Calculated properties

PBEsol on HSE06 geometries predicts that Ti on Si's site next to interstitial C in 4H-SiC [P63mc] (4H polytype, charge -1, spin 1/2, on the quasi-cubic site of Si, about Cs symmetry, nucleus: Ti with 5 C at 1.91 to 2.09 Å, part of the defect, 1.91 Å from the atom with the most spin) (remark: transition-metal guests' couplings missed their lab check; much of the isotropic part may be the PAW potential's error; the orbital term is left out, and may be large) has a ⁴⁷Ti isotropic hyperfine coupling constant of 7.03 MHz.

r2SCAN on HSE06 geometries gives the point defect W_{Ti} in antiferrodistortive SrTiO3 (charge +1, spin 1/2, about C1 symmetry, nucleus: Ti with 6 O at 1.89 to 2.00 Å, 3.92 Å from the atom with the most spin) (remark: hardly checked against measurements for such a metal; much of the isotropic part may be the PAW potential's error; some of the distortion may be the host's own; the orbital term is left out, and may be large; in a test radical the isotropic part was over 25% off the all-electron value) a ⁴⁷Ti isotropic hyperfine coupling constant of 2.36 MHz.

DD-PBE0 on HSE06 geometries predicts that Si on Al's site next to Ti on Al's site in wurtzite AlN [P63mc] (charge -1, spin 3/2, about C1 symmetry, nucleus: Ti with 4 N at 2.07 to 2.24 Å, part of the defect and with the most spin) (remark: transition-metal guests' couplings missed their lab check; much of the isotropic part may be the PAW potential's error; the orbital term is left out, and may be large) has a ⁴⁷Ti isotropic hyperfine coupling constant of 10.3 MHz.

PBEsol on HSE06 geometries predicts that vanadium substituting for Ti in anatase TiO2 (charge +2, spin 1/2, about C1 symmetry, nucleus: Ti with 6 O at 1.84 to 2.07 Å, 2.07 Å from the atom with the most spin) (remark: hardly checked against measurements for such a metal; a lower, rearranged state exists) has a ⁴⁷Ti isotropic hyperfine coupling constant of 2.47 MHz and a dipolar hyperfine constant T for ⁴⁷Ti (A∥ = a_iso + 2T) of -0.12 MHz.

r2SCAN on HSE06 geometries predicts that the (N_{O}–Ti_{In}) defect complex in bixbyite In2O3 [Ia-3, #206] (charge +3, spin 1/2, on the In site with 6 O at a mean 2.19 Å, about C1 symmetry, nucleus: Ti with 5 O at 1.94 to 2.00 Å and 1 N at 1.97 Å, part of the defect, 1.97 Å from the atom with the most spin) (remark: transition-metal guests' couplings missed their lab check; in a test radical the isotropic part was over 25% off the all-electron value) has a ⁴⁷Ti isotropic hyperfine coupling constant of 5.42 MHz and a dipolar hyperfine constant T for ⁴⁷Ti (A∥ = a_iso + 2T) of 0.33 MHz.

HSE06 gives the (C_{O}–Ti_{Ga}) defect complex in beta-Ga2O3 (charge 0, spin 1/2, on the Ga site with 6 O at a mean 2.00 Å and the O site with 3 Ga at a mean 1.87 Å, about Cs symmetry, nucleus: Ti with 1 C at 1.91 Å and 5 O at 1.92 to 2.15 Å, part of the defect, 1.91 Å from the atom with the most spin) (remark: transition-metal guests' couplings missed their lab check; this charge is never the stable one; much of the isotropic part may be the PAW potential's error; the orbital term is left out, and may be large) a ⁴⁷Ti isotropic hyperfine coupling constant of 4.80 MHz.

DD-PBE0 on HSE06 geometries gives the (Ti_{Hf}–Y_{Hf}) defect complex in monoclinic HfO2 [P21/c, #14] (charge 0, spin 1/2, about C1 symmetry, nucleus: Ti with 6 O at 1.84 to 2.15 Å, part of the defect, 2.79 Å from the atom with the most spin) (remark: transition-metal guests' couplings missed their lab check; a lower, rearranged state exists) a ⁴⁷Ti isotropic hyperfine coupling constant of 1.42 MHz and a dipolar hyperfine constant T for ⁴⁷Ti (A∥ = a_iso + 2T) of 0.08 MHz.

HSE06 gives the (F_{O}–Ti_{Hf}) defect complex in ordered Hf0.5Zr0.5O2 [Pc, #7] (polar orthorhombic phase, Hf and Zr in alternate (001) planes, charge -1, spin 1, on the O site with 2 Hf and 1 Zr at a mean 2.11 Å, about C1 symmetry, nucleus: Ti with 6 O at 2.16 to 2.40 Å and 1 F at 2.19 Å, part of the defect and with the most spin) (remark: transition-metal guests' couplings missed their lab check; much of the isotropic part may be the PAW potential's error; the orbital term is left out, and may be large) a ⁴⁷Ti isotropic hyperfine coupling constant of 42.6 MHz.